Computed values

scalar-relativistic LDA run on free pair of neutral potassium and molybdenum atoms, CM-frame energies, classical scattering off the repulsive wall of the lowest electronic state found (remark: not checked against measurements) finished: momentum-transfer cross section (at 100 eV) = 4.00 Å², momentum-transfer cross section (at 300 eV) = 2.44 Å², momentum-transfer cross section (at 1000 eV) = 1.28 Å², momentum-transfer cross section (at 3000 eV) = 0.620 Å²
r2SCAN meta-GGA run on CdS [P63mc], (0001) I1 intrinsic stacking fault finished: expansion normal to the fault = 0.006 Å, step in an electron's potential energy across the fault (going towards the cation face) = -0.041 eV
r2SCAN with HSE06 band edges run on zinc-blende GaAs [F-43m], Be on Ga's site, with the pure elements as reservoirs (remark: not checked against measurements) finished: formation energy with Fermi level in mid gap = 0.32 eV, most stable charge with Fermi level in mid gap = -1 e
optB88-vdW//rev-vdW-DF2 run on dissociation of adsorbed SiHCH3 into SiCH3* and H* on Si-terminated TaSi2(10-12) (remark: not checked against measurements; the surface itself rearranges) finished: reaction energy (each species adsorbed separately) = -0.03 eV
r2SCAN-D4//PBE0-D3(BJ) run on the gas-phase reaction Ti(OMe)3(OiPr) → TiH(OMe)3 + Me2CO (remark: not checked against measurements; the saddle lies below the separated products) finished: activation enthalpy at 298 K (one step) = 183.3 kJ/mol
r2SCAN meta-GGA run on a-InGaZnO4 (cooling rate 3 K/ps), O atom (bonded to 1 In and 3 Zn; 2.80 Å from the defect) at an O vacancy holding one H (charge +1; as H on metal; the missing O was bonded to 1 In, 1 Ga and 1 Zn; nearest metals In at 1.7 Å, Ga at 2.1 Å, Zn at 2.2 Å, Zn at 2.8 Å and Ga at 3.0 Å) (remark: such values missed their lab check; a learned potential made the glass) finished: quadrupole coupling C_Q of ¹⁷O = -2.95 MHz, field-gradient asymmetry η = 0.50
RPBE run on θ-TaN [P-6m2], migration of the Ti_Ta–Vac_Ta pair, path: the lowest for long-range travel within one plane (remark: not checked against measurements) finished: migration barrier = 3.39 eV, migration volume (positive if pressure raises the barrier) = 3.2 Å³, slope of the migration barrier with tensile biaxial strain in the (001) plane = -155 meV/%, slope of the migration barrier with tensile strain under uniaxial stress along [100] (minimum over orientations) = -106 meV/%, slope of the migration barrier with tensile strain under uniaxial stress along [100] (maximum over orientations) = 47 meV/%
ωB97M(2)//PBE0-D3(BJ) run on gas-phase reaction GaMe3(NH2Me) → GaMe3 + MeNH2 (remark: this method missed its lab check) finished: bond dissociation enthalpy at 298 K = 80.5 kJ/mol
HISS run on m-HfO2, lead substituting for hafnium, spin state with total moment 1 μB for defect charge +1 and 0 μB for defect charge 0 (remark: such values missed their lab check) finished: effective phonon energy (charge +1, along the +1/0 configuration coordinate) = 27 meV, relaxation energy (charge 0, from the geometry of charge +1) = 1.43 eV, Huang Rhys factor (charge 0, from the geometry of charge +1) = 43, effective phonon energy (charge 0, along the +1/0 configuration coordinate) = 29 meV, emission width at 0 K (electron capture at charge +1) = 0.55 eV
r2SCAN meta-GGA run on intrinsic (111) stacking fault in compositionally disordered zinc-blende ZnSe0.75S0.25, no segregation finished: expansion normal to the fault = 0.021 Å
LAK on r2SCAN geometries run on W-substituted SnO2 (P42/mnm, Sn-site dopant fraction x = 6.25%, N_W = 1.7×10²¹ cm⁻³), periodic neutral impurities, r2SCAN lattice of the undoped host, spin-orbit coupling neglected (remark: not checked against measurements; dopant states pin the Fermi level, so the carrier count is an estimate) finished: Fermi level above the conduction band edge = 0.807 eV
PBEsol on rescaled r2SCAN geometries run on CuAl2 [I4/mcm], free-standing 0.8 nm thick (100) film, 8 atomic layers, both faces Al-terminated and cut 1.09 Å above the next Al layer, with 3.5 F atoms/nm² adsorbed in an ordered layer on the top face, 300 K, current along [001] (remark: not checked against measurements) finished: ballistic conductance per width = 7.93 G₀/nm, ballistic conductance per cross-sectional area = 0.767 ×10¹⁵ S/m², ratio to the bulk's ballistic conductance per area = 0.671, ratio to the bulk's conductivity (at the same constant relaxation time) = 0.536, ratio to the clean film's ballistic conductance (along the same crystal direction) = 0.947
rev-vdW-DF2 run on the reaction NH3* + F* → NH2* + HF* on Al/Ni-terminated NiAl(110) (remark: this method missed its lab check) finished: activation barrier from the separately adsorbed reactants = 1.33 eV
transition-state theory on r2SCAN+rVV10 run on a-Ta2O5 (4.7 OH/nm²), reaction C4H12NSi* + H2 → C4H13NSi + H* at a full inhibitor layer of bis(dimethylamino)dimethylsilane (bound by SiMe2(NMe2)2 + H* → SiC4H12N* + C2H7N; 3.1 per nm²), surface cell area 1.27 nm², p = 10 Pa (remark: this method missed its lab check on layers' densities and losses; from a constrained structure, not a true saddle; one patch of a glass that a learned potential made; the slab has a lower form; with estimated vibrations) finished: log10 of the prefactor of the reaction from the adsorbed state in s⁻¹ (250 °C) = 10.3, log10 of the rate constant of the reaction from the adsorbed state in s⁻¹ (250 °C) = -13.6
PBEsol on rescaled r2SCAN geometries run on Ru [P63/mmc], substrate-free layer, 1.88 nm thick, parallel to the (10-10) plane, 16 atomic layers, both surfaces Ru-terminated and cleaved 0.78 Å above the next layer, T = 300 K, transport along [0001] (remark: not checked against measurements; functionals differ widely on its moments) finished: ballistic conductance per width = 27.4 G₀/nm, ballistic conductance per cross-sectional area = 1.14 ×10¹⁵ S/m², ratio to the bulk's ballistic conductance per area = 0.671, ratio to the bulk's conductivity (at the same constant relaxation time) = 0.422, share of the ballistic conductance in the majority spin channel = 52 %
DFT-LDA run on (N, F) co-doped rutile TiO2 with 1 N and 1 F on O sites in 16 formula units, lowest arrangement found, stress-free, space group Fmm2, the ideal rutile cell's axes a ≤ b, single domain at 0 K and fixed strain (remark: the same calculation in r2SCAN+rVV10 missed its lab check; functionals disagree over twofold along one direction; functionals disagree on how polar it is; the cell is polar, so this may be a frozen ferroelectric's response; undoped rutile TiO2 comes out much too soft) finished: lowest principal static permittivity = 136, middle principal static permittivity = 271, highest principal static permittivity = 291